First-principles data

## non-crystalline InGaZnO$_4$ formed by cooling at 270 kelvin per picosecond, In atom (bonded to 5 O; 3.81 Å from the defect) at interstitial H (charge +1; as a hydroxyl; nearest metals Zn at 2.4 Å, Zn at 2.6 Å, In at 2.7 Å, Ga at 3.0 Å and In at 3.0 Å)
r2SCAN results
remark: not checked against measurements; a learned potential made the glass; includes a lasting rearrangement of the glass; without the cell's charged background, about 0.2 eV higher per unit of positive charge; with the core hole its sign may differ
In 1s binding energy shift in the initial-state approximation, relative to the In mean in the pristine film: 0.32 eV
ΔE$_B$(In 1s, initial state) with respect to the same site in the defect-free cell: -0.04 eV

## amorphous ternary oxide containing indium and zinc in a mole ratio of 1 to 1, In atom (bonded to 5 O and 1 H; to 5 O without the defect; 1.98 Å from the defect) at an O vacancy holding two H (charge 0; as two H on metals; the missing O was bonded to 3 In and 1 Zn; nearest metals Zn at 1.9 Å, In at 2.1 Å, In at 2.2 Å, In at 2.7 Å and Zn at 3.2 Å)
r2SCAN results
remark: not checked against measurements; a learned potential made the glass; with the core hole its sign may differ
In 1s binding energy shift in the initial-state approximation, relative to the In mean in the pristine film: 0.32 eV
ΔE$_B$(In 1s, initial state) with respect to the same site in the defect-free cell: 0.01 eV

## amorphous multicomponent oxide with In, Ga and Zn cations in a mole ratio of 2:1:2, In atom (neighbours O at 2.10, 2.19, 2.22, 2.27 and 2.28 Å; H at 1.89 Å; nearest metal In at 3.24 Å; 1.89 Å from the defect) at an O vacancy holding two H (charge 0; as two H on metals; the missing O was bonded to 2 In and 2 Zn; nearest metals In at 2.2 Å, In at 2.2 Å, Zn at 2.6 Å, Zn at 3.1 Å and In at 3.7 Å)
r2SCAN results
remark: not checked against measurements; a learned potential made the glass; with the core hole its sign may differ
In 1s binding energy shift in the initial-state approximation, relative to the In mean in the pristine film: 0.10 eV
ΔE$_B$(In 1s, initial state) with respect to the same site in the defect-free cell: -0.13 eV

## amorphous ternary oxide containing indium and gallium in a mole ratio of 1 to 2, In atom (bonded to 6 O; 3.96 Å from the defect) at an O vacancy holding one H (charge -1; as H on metal; the missing O was bonded to 1 In and 3 Ga; nearest metals In at 2.0 Å, Ga at 2.1 Å, Ga at 2.2 Å, Ga at 2.4 Å and Ga at 3.2 Å)
r2SCAN results
remark: not checked against measurements; a learned potential made the glass; metals trap two of the electrons, and in HSE06 such forms are almost never as stable as charge +1; without the cell's charged background, about 0.2 eV higher per unit of positive charge; with the core hole its sign may differ
In 1s binding energy shift in the initial-state approximation, relative to the In mean in the pristine film: 0.04 eV
ΔE$_B$(In 1s, initial state) with respect to the same site in the defect-free cell: 0.10 eV

## amorphous multicomponent oxide with In, Ga and Zn cations in a mole ratio of 2:1:1, In atom (bonded to 7 O; to 6 O without the defect; 2.64 Å from the defect) at interstitial H (charge -1; as a hydroxyl; nearest metals Ga at 2.4 Å, In at 2.5 Å, In at 2.6 Å, Zn at 2.7 Å and In at 3.0 Å)
r2SCAN results
remark: not checked against measurements; a learned potential made the glass; it may ionize in a larger cell; metals trap two of the electrons, and in HSE06 such forms are almost never as stable as charge +1; without the cell's charged background, about 0.2 eV higher per unit of positive charge; with the core hole its sign may differ
In 1s binding energy shift in the initial-state approximation, relative to the In mean in the pristine film: -0.11 eV
ΔE$_B$(In 1s, initial state) with respect to the same site in the defect-free cell: -0.17 eV

## In$_2$O$_3$ with an amorphous structure, In atom (bonded to 6 O; 3.60 Å from the defect) at an O vacancy (charge +2; the missing O was bonded to 3 In; nearest metals In at 2.2 Å, In at 2.4 Å, In at 2.6 Å, In at 3.2 Å and In at 3.6 Å)
r2SCAN results
remark: not checked against measurements; a learned potential made the glass; without the cell's charged background, about 0.2 eV higher per unit of positive charge; with the core hole its sign may differ
In 1s binding energy shift in the initial-state approximation, relative to the In mean in the pristine film: 0.00 eV
ΔE$_B$(In 1s, initial state) with respect to the same site in the defect-free cell: 0.12 eV

## amorphous multicomponent oxide with In, Ga and Zn cations in a mole ratio of 4:1:1, In atom (bonded to 5 O; to 6 O without the defect; 2.83 Å from the defect) at an O vacancy holding one H (charge +1; as H on metal; the missing O was bonded to 3 In and 1 Ga; nearest metals In at 2.2 Å, In at 2.3 Å, Zn at 2.8 Å, In at 2.8 Å and Ga at 3.3 Å)
r2SCAN results
remark: not checked against measurements; a learned potential made the glass; without the cell's charged background, about 0.2 eV higher per unit of positive charge; with the core hole its sign may differ
In 1s binding energy shift in the initial-state approximation, relative to the In mean in the pristine film: 0.16 eV
ΔE$_B$(In 1s, initial state) with respect to the same site in the defect-free cell: 0.24 eV

## amorphous In-Ga-Zn oxide (In:Ga:Zn = 1:3:2), In atom (bonded to 5 O; 3.77 Å from the defect) at an O vacancy holding one H (charge -1; as H on metal; the missing O was bonded to 3 Ga; nearest metals Ga at 1.4 Å, In at 2.1 Å, Zn at 2.4 Å, Ga at 3.3 Å and Ga at 3.4 Å)
r2SCAN results
remark: not checked against measurements; a learned potential made the glass; metals trap two of the electrons, and in HSE06 such forms are almost never as stable as charge +1; without the cell's charged background, about 0.2 eV higher per unit of positive charge; with the core hole its sign may differ
In 1s binding energy shift in the initial-state approximation, relative to the In mean in the pristine film: 0.15 eV
ΔE$_B$(In 1s, initial state) with respect to the same site in the defect-free cell: -0.14 eV